Formula & Case & Method & Remark & Result \\
\hline
o-ZrO$_{2}$ (Pca2₁, polar) & (011) film under 0% biaxial strain, lowest of the unconstrained polarization-reversal paths found, 32 f.u. reversed & HSE06 on r2SCAN+rVV10 geometries & - & computed E$_{gap}$ (at the transition state) 5.85 eV \\
coherent, periodic multilayer of rock-salt-type MgO and CaO with layers parallel to (111) & (m, n) = (3, 1) cation layers, stress σ = 0, space group R$\bar{3}$m & HSE06 on r2SCAN+rVV10 geometries & not checked against measurements & computed E$_{gap}$ 6.10 eV \\
Ruddlesden-Popper Sr4Ti3O10 with 2 Pb for Sr in 2 formula units & lowest arrangement found, stress-free, space group P1 & GGA-PBEsol & not checked against measurements & computed E$_{gap}$ 1.57 eV \\
perovskite cell of 8 SrTiO$_{3}$ units with 4 of its strontium atoms replaced by barium & one quasi-random cell, (111) film at 0% biaxial strain, space group Cc & HSE06 on r2SCAN+rVV10 geometries & not checked against measurements; for one orientation of the dopants & computed E$_{gap}$ 3.61 eV \\
zinc blende AlN with Sr on 8.33% of the cation sites and Zr on 8.33% of the cation sites & stress-free, one quasi-random Al40Sr4Zr4N48 cell & r²SCAN & the same calculation in HSE06 missed its lab check & computed E$_{gap}$ (counting any defect levels) 2.32 eV \\
zinc blende ZnS with Cd on 16.7% of the cation sites & stress-free, one quasi-random Zn40Cd8S48 cell & GGA-PBEsol & the same calculation in HSE06 missed its lab check & computed E$_{gap}$ (counting any defect levels) 1.83 eV \\
ZB AlN containing 4.17% strontium and 4.17% titanium (cation basis) & 0 GPa, Al$_{44}$Sr$_{2}$Ti$_{2}$N$_{48}$ quasirandom supercell, single configuration & HSE06 on r2SCAN+rVV10 geometries & this method missed its lab check & computed E$_{gap}$ (counting any defect levels) 2.83 eV \\
polar Pca2₁ ZrO$_{2}$ with cation-site La and anion-site H fractions of 6.25% and 3.12% respectively & 0 GPa, Zr$_{30}$La$_{2}$O$_{62}$H$_{2}$ quasirandom supercell, single configuration & HSE06 on r2SCAN+rVV10 geometries & not checked against measurements & computed E$_{gap}$ (counting any defect levels) 5.35 eV \\
SnSSe (Se-Sn-S from the bottom) on GaSe bilayer in AbbA BaC stacking & site letters run upward, cations lowercase and anions uppercase, layers constrained to equal in-plane lattice constants & rev-vdW-DF2 with spin-orbit coupling & not checked against measurements & computed E$_{gap}$ 0.58 eV \\
layered hexagonal phase of AlN containing magnesium at 16.7% and hafnium at 16.7% of the cation sites, constrained to stay flat & epitaxially strained to the (0001) plane of the wurtzite phase at -1% biaxial strain, single Al$_{32}$Mg$_{8}$Hf$_{8}$N$_{48}$ SQS & HSE06 on r2SCAN+rVV10 geometries & this method missed its lab check & computed E$_{gap}$ (counting any defect levels) 1.95 eV \\
Ba+W co-substituted HfO$_{2}$ with the tetragonal P42/nmc structure (cation-site fractions: 6.25% Ba, 6.25% W) & 0 GPa, Hf$_{28}$Ba$_{2}$W$_{2}$O$_{64}$ quasirandom supercell, single configuration & HSE & not checked against measurements; the tetragonal cell is distorted, and is tetragonal only on average & computed E$_{gap}$ (counting any defect levels) 4.44 eV \\
polar orthorhombic (Pca21) ZrO2 with Mg on 3.12% of the cation sites and Mo on 3.12% of the cation sites & stress-free, one quasi-random Zr30MgMoO64 cell, lowest unconstrained path found for polarization reversal in 32 formula units & HSE06 on r2SCAN+rVV10 geometries & - & computed E$_{gap}$ (at the transition state) 3.70 eV \\
cation-deficient wurtzite ZnO with 4.17% of cation sites vacant to compensate Hf on 4.17% of cation sites & no applied stress, one quasirandom Zn$_{44}$Hf$_{2}$O$_{48}$ supercell, lowest-energy route found for polarity inversion of 48 f.u., path unconstrained & HSE06 on r2SCAN+rVV10 geometries & - & computed E$_{gap}$ (at the transition state) 2.65 eV \\
polar orthorhombic (Pca21) Hf$_{0.25}$Zr$_{0.75}$O$_{2}$ with La on 12.5% of the cation sites and compensating vacancies on 3.12% of the O sites & 0 GPa, Zr$_{21}$Hf$_{7}$La$_{4}$O$_{62}$ quasirandom supercell, single configuration & r2SCAN+rVV10 & not checked against measurements; the polar phase is strongly distorted & computed E$_{gap}$ (counting any defect levels) 4.04 eV \\
polar orthorhombic (Pca21) ZrO2 with Be on 3.12% of the cation sites and compensating vacancies on 1.56% of the O sites & clamped to the polar phase's (111) plane at -2% biaxial strain, in its own lowest orientation, one quasi-random Zr31BeO63 cell & HSE06 on r2SCAN+rVV10 geometries & not checked against measurements & computed E$_{gap}$ (counting any defect levels) 5.09 eV \\
tetragonal Hf$_{0.75}$Zr$_{0.25}$O$_{2}$:Si (P42/nmc, Si at 3.12% of cations) & 0 GPa, Hf$_{23}$Zr$_{8}$SiO$_{64}$ quasirandom supercell, single configuration & HSE06 on r2SCAN+rVV10 geometries & not checked against measurements; the tetragonal cell is distorted, and is tetragonal only on average & computed E$_{gap}$ (counting any defect levels) 5.80 eV \\